Calculated properties

Si2GeO6 in C222 by DFT (PBE) (remark: doubtful: the cell and its end members may not have kept one structure) -> energy of mixing from SiO2 and GeO2 in the P6422 structure 4.112 meV/atom